RbC2H (P4/nmm, tetragonal); r²SCAN+rVV10; D_calc 2.17 g/cm^3; formation energy with respect to competing phases 427 meV per atom; cohesive energy 4.37 eV atom⁻¹